Computed values

Calculations on Bi2 Pd2 Se1 Te1 (P21, monoclinic) with DFT-r2SCAN yield an avg. distance from Se to its 4 NNs of 2.722 Å and an avg. distance from Te to its 4 NNs of 2.780 Å.